DFT results

With r²SCAN, we obtain for Er4UC4 (I4/m) a crystallographic density Dx of 10.24 g/cm3, an energy relative to competing phases of 29 meV per atom and a DOS(EF) of 0.38 per eV per atom. Calculations on rubidium tungstate (Rb2WO4) (C2/m, No. 12) with r²SCAN yield a crystallographic density Dx of 4.86 g/cm3, an energy relative to competing phases of -122 meV per atom and a cohesive energy of 5.34 eV atom⁻¹. Calculations on α-PbO2-type tin dioxide (Pbcn, No. 60) with r2SCAN+rVV10 yield a crystallographic density Dx of 7.09 g/cm3, an energy relative to competing phases of 13 meV per atom and a cohesive energy of 4.99 eV atom⁻¹. In the lab, SnO2 (P42/mnm) shows a density of 7 g/cm³ (288 to 298 K). In the lab, SnO2 (tetragonal, P42/mnm) shows a cohesive energy of 4.77 eV per atom (atomization enthalpy at 298 K, thermochemical cycle). With r2SCAN+U, we obtain for PrCrTeO6 (P-31c, No. 163) a crystallographic density Dx of 5.81 g/cm3 and an energy relative to competing phases of -23 meV per atom.